Q: What does PBE give for hexagonal BaAuIn (P-62m)?
A: The ΔE_f is -0.6 eV atom⁻¹.

Q: What does r2SCAN give for cubic Mn2MoAl (Fm-3m)?
A: The ΔE_f is -0.1 eV atom⁻¹.

Task: estimate the r²SCAN+rVV10 result for CsPb2F5 (P-3m1).
Answer: ΔE_f -2.6 eV atom⁻¹

Q: What does PBE0 give for matlockite-type strontium fluorobromide?
A: The ΔE_f is -3.3 eV atom⁻¹.

Task: estimate the r2SCAN result for monoclinic zinc hydroxyfluoride (Zn(OH)F) (P21).
Answer: ΔE_f -1.7 eV atom⁻¹

Task: estimate the HSE06 result for Li2Sr2W3O12 (P1).
Answer: ΔE_f -2.5 eV atom⁻¹

Task: estimate the HSE06 result for monoclinic sodium orthoniobate (Na3NbO4) (C2/m).
Answer: ΔE_f -2.3 eV atom⁻¹

Task: estimate the PBEsol result for ScTiGe (Pnma).
Answer: ΔE_f -0.7 eV atom⁻¹

Task: estimate the r2SCAN result for SrNi4ZnSi3 (Cmcm).
Answer: ΔE_f -0.5 eV atom⁻¹

Task: estimate the r²SCAN+D4 result for rhombohedral ordered SeBr1.5Cl0.5 (R3).
Answer: ΔE_f 0.0 eV atom⁻¹

Q: What does r2SCAN give for cubic Mn2NbAl (Fm-3m)?
A: The ΔE_f is -0.2 eV atom⁻¹.

Q: What does r²SCAN+rVV10 give for rhombohedral YAc3Te6 (R-3c)?
A: The ΔE_f is -1.8 eV atom⁻¹.

Q: What does r²SCAN+rVV10 give for cubic ordered CsMg0.5Cd0.5Br3 (Fm-3m)?
A: The ΔE_f is -1.7 eV atom⁻¹.

Q: What does r2SCAN give for monoclinic Sb6O13 (Cm) (no spin)?
A: The ΔE_f is -1.4 eV atom⁻¹.
Experiment gives Sb6O13 (Fd-3m) a formation enthalpy of -2806.8 kJ/mol (298 K).

Task: estimate the r2SCAN result for eitelite Na2Mg(CO3)2.
Answer: ΔE_f -2.0 eV atom⁻¹

Q: What does r²SCAN+rVV10 give for hexagonal RhTeCl (P63mc)?
A: The ΔE_f is -0.7 eV atom⁻¹.